Computed values

compound; space group; method; result
BiSn5Te4; I4/mmm; r2SCAN+rVV10; "field gradient Vzz (Bi) -33.7 ×10²¹ V/m²; field gradient's asymmetry (Bi) 0.00; quadrupole coupling size (Bi) 343 MHz; highest NQR line (Bi) 57.2 MHz"
Ti8WBi2; C2/m; r²SCAN; "field gradient Vzz (W) -35.5 ×10²¹ V/m²; field gradient's asymmetry (W) 0.55; field gradient Vzz (Bi) -16.3 ×10²¹ V/m²; field gradient's asymmetry (Bi) 0.48; quadrupole coupling size (Bi) 166 MHz; highest NQR line (Bi) 27.1 MHz"
Ca4NiPt; C2/c; r²SCAN; "field gradient Vzz (Ni) 2.30 ×10²¹ V/m²; field gradient's asymmetry (Ni) 0.02; quadrupole coupling size (Ni) 9.01 MHz; highest NQR line (Ni) 4.50 MHz"
Ba8In2Ge; C2/m; r²SCAN; "field gradient Vzz (In) -8.87 ×10²¹ V/m²; field gradient's asymmetry (In) 0.56; quadrupole coupling size (In) 166 MHz; highest NQR line (In) 26.9 MHz; field gradient Vzz (Ge) -4.67 ×10²¹ V/m²; field gradient's asymmetry (Ge) 0.33"
AgSeS2O8; C2/m; r2SCAN+rVV10; "field gradient Vzz (Ag) 4.42 ×10²¹ V/m²; field gradient's asymmetry (Ag) 0.24; field gradient Vzz (Se) -58.7 ×10²¹ V/m²; field gradient's asymmetry (Se) 0.18; field gradient Vzz (S) -5.52 ×10²¹ V/m²; field gradient's asymmetry (S) 0.49"
AgMgAlF6; P-31c; r²SCAN; "field gradient Vzz (Ag) -2.12 ×10²¹ V/m²; field gradient's asymmetry (Ag) 0.00; field gradient Vzz (Mg) 0.83 ×10²¹ V/m²; field gradient's asymmetry (Mg) 0.00; quadrupole coupling size (Mg) 3.98 MHz; highest NQR line (Mg) 1.19 MHz"
Sr3Rh4Zn4; I-43m; r²SCAN; "field gradient Vzz (Zn) -7.86 ×10²¹ V/m²; field gradient's asymmetry (Zn) 0.00; quadrupole coupling size (Zn) 23.2 MHz; highest NQR line (Zn) 6.96 MHz"
Ce2Ru2Al; Cmce; r²SCAN; "field gradient Vzz (Ru) 19.2 ×10²¹ V/m²; field gradient's asymmetry (Ru) 0.53; quadrupole coupling size (Ru) 213 MHz; highest NQR line (Ru) 61.0 MHz; field gradient Vzz (Al) -3.66 ×10²¹ V/m²; field gradient's asymmetry (Al) 0.89"
YHfSbO6; P-31c; r²SCAN; "field gradient Vzz (Sb) 2.71 ×10²¹ V/m²; field gradient's asymmetry (Sb) 0.00; quadrupole coupling size (Sb) 35.6 MHz; highest NQR line (Sb) 10.7 MHz; field gradient Vzz (O) 7.43 ×10²¹ V/m²; field gradient's asymmetry (O) 0.38"
CaAgIn3; I4mm; r²SCAN; "field gradient Vzz (Ca) 1.46 ×10²¹ V/m²; field gradient's asymmetry (Ca) 0.00; quadrupole coupling size (Ca) 1.44 MHz; highest NQR line (Ca) 0.308 MHz; field gradient Vzz (Ag) -6.53 ×10²¹ V/m²; field gradient's asymmetry (Ag) 0.00"
Zr4ZnAlC2; P-6m2; r²SCAN; "field gradient Vzz (Zn) -11.5 ×10²¹ V/m²; field gradient's asymmetry (Zn) 0.00; quadrupole coupling size (Zn) 33.8 MHz; highest NQR line (Zn) 10.1 MHz; field gradient Vzz (Al) -5.29 ×10²¹ V/m²; field gradient's asymmetry (Al) 0.00"
CuAgZn2; P4/mmm; r²SCAN; "field gradient Vzz (Cu) 1.33 ×10²¹ V/m²; field gradient's asymmetry (Cu) 0.00; quadrupole coupling size (Cu) 7.10 MHz; highest NQR line (Cu) 3.55 MHz; field gradient Vzz (Ag) 0.71 ×10²¹ V/m²; field gradient's asymmetry (Ag) 0.00"
BaSrNiF6; P-31c; r2SCAN+U; "field gradient Vzz (Ba) -1.24 ×10²¹ V/m²; field gradient's asymmetry (Ba) 0.00; quadrupole coupling size (Ba) 7.07 MHz; highest NQR line (Ba) 3.53 MHz; field gradient Vzz (Sr) 7.40 ×10²¹ V/m²; field gradient's asymmetry (Sr) 0.00"
SrGa2Te2Se2; Cccm; r2SCAN+rVV10; "field gradient Vzz (Sr) -2.16 ×10²¹ V/m²; field gradient's asymmetry (Sr) 0.99; quadrupole coupling size (Sr) 16.0 MHz; highest NQR line (Sr) 2.44 MHz; field gradient Vzz (Ga) -1.94 ×10²¹ V/m²; field gradient's asymmetry (Ga) 0.19"
Cs4AgAuF; P2_1/m; r²SCAN; "field gradient Vzz (Ag) 1.73 ×10²¹ V/m²; field gradient's asymmetry (Ag) 0.32; field gradient Vzz (F) 0.23 ×10²¹ V/m²; field gradient's asymmetry (F) 0.33"
SrCaIrZn; R3m; r2SCAN+rVV10; "field gradient Vzz (Sr) -1.30 ×10²¹ V/m²; field gradient's asymmetry (Sr) 0.00; quadrupole coupling size (Sr) 9.61 MHz; highest NQR line (Sr) 1.60 MHz; field gradient Vzz (Ca) 0.25 ×10²¹ V/m²; field gradient's asymmetry (Ca) 0.00"
TaPdAu4; C2/m; r²SCAN; "field gradient Vzz (Ta) -8.45 ×10²¹ V/m²; field gradient's asymmetry (Ta) 0.95; quadrupole coupling size (Ta) 647 MHz; highest NQR line (Ta) 125 MHz; field gradient Vzz (Pd) 5.67 ×10²¹ V/m²; field gradient's asymmetry (Pd) 0.73"
Y3Ni7Pd2; R-3m; r²SCAN; "field gradient Vzz (Pd) -6.00 ×10²¹ V/m²; field gradient's asymmetry (Pd) 0.00; quadrupole coupling size (Pd) 95.8 MHz; highest NQR line (Pd) 28.7 MHz"
Sc2Au8Al; Immm; r²SCAN; "field gradient Vzz (Sc) -2.03 ×10²¹ V/m²; field gradient's asymmetry (Sc) 0.53; quadrupole coupling size (Sc) 10.8 MHz; highest NQR line (Sc) 2.24 MHz; field gradient Vzz (Al) 3.74 ×10²¹ V/m²; field gradient's asymmetry (Al) 0.27"
LaMo3(BO3)4; R32; r2SCAN+U; "field gradient Vzz (La) -6.02 ×10²¹ V/m²; field gradient's asymmetry (La) 0.00; quadrupole coupling size (La) 30.0 MHz; highest NQR line (La) 6.43 MHz; field gradient Vzz (Mo) -1.96 ×10²¹ V/m²; field gradient's asymmetry (Mo) 0.44"
Cr2S2IBr; Pmm2; r2SCAN+rVV10; "field gradient Vzz (I) -34.0 ×10²¹ V/m²; field gradient's asymmetry (I) 0.06; quadrupole coupling size (I) 565 MHz; highest NQR line (I) 169 MHz; field gradient Vzz (Br) -21.6 ×10²¹ V/m²; field gradient's asymmetry (Br) 0.17"
La8Ga2Bi; C2/m; r²SCAN; "field gradient Vzz (Ga) 2.19 ×10²¹ V/m²; field gradient's asymmetry (Ga) 0.35; quadrupole coupling size (Ga) 9.04 MHz; highest NQR line (Ga) 4.61 MHz; field gradient Vzz (Bi) -10.6 ×10²¹ V/m²; field gradient's asymmetry (Bi) 0.85"
CaLa3Ga2; Pmc2_1; r²SCAN; "field gradient Vzz (Ca) 0.39 ×10²¹ V/m²; field gradient's asymmetry (Ca) 0.02; quadrupole coupling size (Ca) 0.387 MHz; highest NQR line (Ca) 0.083 MHz"
CaFeSi2O6; C2/c; r2SCAN+U; "field gradient Vzz (Ca) 3.85 ×10²¹ V/m²; field gradient's asymmetry (Ca) 0.88; quadrupole coupling size (Ca) 3.80 MHz; highest NQR line (Ca) 0.746 MHz; field gradient Vzz (Fe) 19.2 ×10²¹ V/m²; field gradient's asymmetry (Fe) 0.22"
C24H40FeN2O4; P-1; r2SCAN+rVV10; "field gradient Vzz (N) 3.11 ×10²¹ V/m²; field gradient's asymmetry (N) 0.25; quadrupole coupling size (N) 1.54 MHz; highest NQR line (N) 1.25 MHz; field gradient Vzz (Fe) 11.2 ×10²¹ V/m²; field gradient's asymmetry (Fe) 0.24"
La2Au3Zn; Fmmm; r²SCAN; "field gradient Vzz (Zn) 10.4 ×10²¹ V/m²; field gradient's asymmetry (Zn) 0.06; quadrupole coupling size (Zn) 30.6 MHz; highest NQR line (Zn) 9.17 MHz"
Sc3Cu4Sn2Si2; Immm; r²SCAN; "field gradient Vzz (Si) 2.50 ×10²¹ V/m²; field gradient's asymmetry (Si) 0.25"
TiTa3B8; P6/mmm; r²SCAN; "field gradient Vzz (Ti) 2.21 ×10²¹ V/m²; field gradient's asymmetry (Ti) 0.00; quadrupole coupling size (Ti) 13.2 MHz; highest NQR line (Ti) 2.83 MHz"
Mg4Rh; I4/m; r²SCAN; "field gradient Vzz (Mg) 1.24 ×10²¹ V/m²; field gradient's asymmetry (Mg) 0.29; quadrupole coupling size (Mg) 5.98 MHz; highest NQR line (Mg) 1.76 MHz; field gradient Vzz (Rh) -1.53 ×10²¹ V/m²; field gradient's asymmetry (Rh) 0.00"
Ca2RhGa; P2_1/m; r²SCAN; "field gradient Vzz (Rh) 3.92 ×10²¹ V/m²; field gradient's asymmetry (Rh) 0.76; field gradient Vzz (Ga) 10.7 ×10²¹ V/m²; field gradient's asymmetry (Ga) 0.26; quadrupole coupling size (Ga) 44.4 MHz; highest NQR line (Ga) 22.5 MHz"
BaBeUS4; P21/m; r²SCAN; "field gradient Vzz (Ba) -7.49 ×10²¹ V/m²; field gradient's asymmetry (Ba) 0.72; quadrupole coupling size (Ba) 42.7 MHz; highest NQR line (Ba) 23.1 MHz; field gradient Vzz (Be) 0.037 ×10²¹ V/m²; field gradient's asymmetry (Be) 0.57"
Cs4LiMn3Br12; Im-3m; r2SCAN+U+rVV10; "field gradient Vzz (Cs) -0.86 ×10²¹ V/m²; field gradient's asymmetry (Cs) 0.00; quadrupole coupling size (Cs) 0.071 MHz; highest NQR line (Cs) 0.015 MHz; field gradient Vzz (Li) 0.00 ×10²¹ V/m²; field gradient Vzz (Mn) -2.78 ×10²¹ V/m²"